Calculated properties

formula	symmetry	functional	result	measured
Nd2ThN3	I4/mmm	PBEsol, quasi-harmonic to first order	mean linear thermal expansion at 300 K by PBEsol 7.4 10⁻⁶/K; mean linear thermal expansion from 300 to 1000 K by PBEsol 8.1 10⁻⁶/K; mean Grüneisen parameter at 300 K by PBEsol 1.63; thermal pressure coefficient at 300 K by PBEsol 3.59 MPa/K	-
P1 Rh1 Y1	P6₃/mmc	PBEsol, quasi-harmonic to first order	mean linear thermal expansion at 300 K by PBEsol 8.0 10⁻⁶/K; mean linear thermal expansion from 300 to 1000 K by PBEsol 8.4 10⁻⁶/K; mean Grüneisen parameter at 300 K by PBEsol 1.39; thermal pressure coefficient at 300 K by PBEsol 3.00 MPa/K	-
MoNiB2	Pnma	PBEsol, quasi-harmonic to first order	mean linear thermal expansion at 300 K by PBEsol 6.6 10⁻⁶/K; mean linear thermal expansion from 300 to 1000 K by PBEsol 8.1 10⁻⁶/K; mean Grüneisen parameter at 300 K by PBEsol 1.77; thermal pressure coefficient at 300 K by PBEsol 5.95 MPa/K	-
molybdenum diphosphide	Cmc2₁	PBEsol, quasi-harmonic to first order	mean linear thermal expansion at 300 K by PBEsol 5.3 10⁻⁶/K; mean linear thermal expansion from 300 to 1000 K by PBEsol 6.1 10⁻⁶/K; mean Grüneisen parameter at 300 K by PBEsol 1.23; thermal pressure coefficient at 300 K by PBEsol 2.96 MPa/K	-
La3 Lu1 O1	Pm3̄m	PBEsol, quasi-harmonic to first order	mean linear thermal expansion at 300 K by PBEsol 10.7 10⁻⁶/K; mean linear thermal expansion from 300 to 1000 K by PBEsol 11.5 10⁻⁶/K; mean Grüneisen parameter at 300 K by PBEsol 1.22; thermal pressure coefficient at 300 K by PBEsol 1.88 MPa/K	-
La3 P8 Th5	R3̄m	PBEsol, quasi-harmonic to first order	mean linear thermal expansion at 300 K by PBEsol 6.7 10⁻⁶/K; mean linear thermal expansion from 300 to 1000 K by PBEsol 7.2 10⁻⁶/K; mean Grüneisen parameter at 300 K by PBEsol 1.34; thermal pressure coefficient at 300 K by PBEsol 2.08 MPa/K	-
Ge12 Pt4 Y1	Im3̄	PBEsol, quasi-harmonic to first order	mean linear thermal expansion at 300 K by PBEsol 12.4 10⁻⁶/K; mean linear thermal expansion from 300 to 1000 K by PBEsol 12.9 10⁻⁶/K; mean Grüneisen parameter at 300 K by PBEsol 2.04; thermal pressure coefficient at 300 K by PBEsol 4.37 MPa/K	-
I2 La1 Li1	R3̄m	PBEsol, quasi-harmonic to first order	mean linear thermal expansion at 300 K by PBEsol 27.2 10⁻⁶/K; mean Grüneisen parameter at 300 K by PBEsol 1.94	-
Ba7 Sr1	Im3̄m	PBEsol, quasi-harmonic to first order	mean linear thermal expansion at 300 K by PBEsol 19.3 10⁻⁶/K; mean Grüneisen parameter at 300 K by PBEsol 0.74; thermal pressure coefficient at 300 K by PBEsol 0.55 MPa/K	-
HoBi	Fm-3m	PBEsol, quasi-harmonic to first order	mean linear thermal expansion at 300 K by PBEsol 11.1 10⁻⁶/K; mean linear thermal expansion from 300 to 1000 K by PBEsol 11.2 10⁻⁶/K; mean Grüneisen parameter at 300 K by PBEsol 1.46; thermal pressure coefficient at 300 K by PBEsol 2.01 MPa/K	linear thermal expansion coefficient = 10.5 10⁻⁶/K (300 K)
Nb1 Pb1 S2	P6₃/mmc	PBEsol, quasi-harmonic to first order	mean linear thermal expansion at 300 K by PBEsol 9.1 10⁻⁶/K; mean linear thermal expansion from 300 to 1000 K by PBEsol 9.8 10⁻⁶/K; mean Grüneisen parameter at 300 K by PBEsol 1.21; thermal pressure coefficient at 300 K by PBEsol 2.11 MPa/K; thermal expansion along a at 300 K by PBEsol 8.5 10⁻⁶/K; thermal expansion along b at 300 K by PBEsol 8.5 10⁻⁶/K	-
Au1 Cd3 Hg2 Yb3	P6̄2m	PBEsol, quasi-harmonic to first order	mean linear thermal expansion at 300 K by PBEsol 19.3 10⁻⁶/K; mean Grüneisen parameter at 300 K by PBEsol 1.79; thermal pressure coefficient at 300 K by PBEsol 3.24 MPa/K	-